compound	symmetry	method	volume [Å³/atom]
γ-Sn$_{3}$N$_{4}$	-	GGA-PBEsol	13
Ga$_{3}$B$_{3}$N$_{4}$P$_{2}$	No. 156	rev-vdW-DF2	12